DFT results

Zr12Au4C9Bi6 [P-31m], (0001) surface, slab: large | DFT (r2SCAN) | adsorption energy of F by r2SCAN 0.64 eV
tetragonal VMo₇PdAu₃ [P4₂mc], (0 0 1)-oriented surface | RPBE | adsorption energy of H by RPBE -0.65 eV | adsorption energy of CO by RPBE -1.65 eV | adsorption energy of H less that of CO by RPBE 1.01 eV
trigonal Pb₂GeO₆ [P321] | DFT (r2SCAN) | magnetic moment 0.00 μB per atom
monoclinic Ca₂InNb₃O₁₀ [P2₁/m] | hybrid DFT (HSE06) | computed least direct gap 1.51 eV | computed band gap with spin-orbit coupling 1.50 eV